Calculated properties

Ag2SrTeS (Cmcm) by r2SCAN+D3(BJ) → calculated bandgap 1.10 eV